B hopping along Si³⁺-NH(for O)-Si⁴⁺ at a Si(110)/SiO2 interface, model E (across 2: Si-O-Si 121°) with charge +1
functional: HSE06
formation energy E$_{f}$ with respect to the atom in crystalline silicon and a host of the same charge: 1.45 eV
total-energy change for the migration step: -0.210 eV
E$_{m}$: 0.81 eV

As migration in charge state +1 along the O-Si⁴⁺-O path at the Si(111)/SiO$_{2}$ interface under +3.7% strain (model E, around site 34, Si-O-Si angles 155° and 145°)
functional: HSE06
formation energy E$_{f}$ with respect to the atom in crystalline silicon and a host of the same charge: 2.49 eV

P migration in charge state +1 along the O-Si⁴⁺-O path at the Si(111)/SiO$_{2}$ interface under +3.7% strain (model E, around site 34, Si-O-Si angles 155° and 145°)
functional: r²SCAN (CP2K, relaxed, arrangements: 3)
formation energy E$_{f}$ with respect to the atom in crystalline silicon and a host of the same charge: 2.32 eV

B hopping along Si²⁺-O-Si⁴⁺ at a Si(001)/SiO2 interface, model A (across 27: Si-O-Si 161°) with charge +1
functional: r²SCAN (VASP, relaxed, arrangements: 3)
formation energy E$_{f}$ with respect to the atom in crystalline silicon and a host of the same charge: 1.73 eV

S migration along Si⁴⁺–O–Al (Al substituting for Si⁴⁺) in amorphous SiO$_{2}$ under -2.1% strain in charge state -1 (model B, across site 1, Si–O–Si angle 114°)
functional: HSE06
formation energy E$_{f}$ with respect to the atom in crystalline silicon and a host of the same charge: 0.73 eV
total-energy change for the migration step: -0.310 eV
E$_{m}$: 0.74 eV

H hopping along Si⁰-Si²⁺-O at a Si(001)/SiO2 interface, model B (entry 20: Si-Si 2.36 Å, Si-O-Si 142°) with charge +1
functional: HSE06 (VASP, on relaxed structures, arrangements: 3)
formation energy E$_{f}$ with respect to the atom in crystalline silicon and a host of the same charge: -1.43 eV

Li jump between two O neighbors of Si⁴⁺ at a thick (001) Si/SiO$_{2}$ interface (structure D, charge state +1, around site 21, Si-O-Si = 135° and 130°)
functional: HSE06
formation energy E$_{f}$ with respect to the atom in crystalline silicon and a host of the same charge: -2.84 eV
total-energy change for the migration step: 0.08 eV
E$_{m}$: 0.6 eV

Ga hopping along O-Si⁴⁺-O at a Si(110)/SiO2 interface, model E (around 18: Si-O-Si 146° and 124°) with charge +1
functional: r²SCAN (VASP, relaxed, arrangements: 3)
formation energy E$_{f}$ with respect to the atom in crystalline silicon and a host of the same charge: 2.84 eV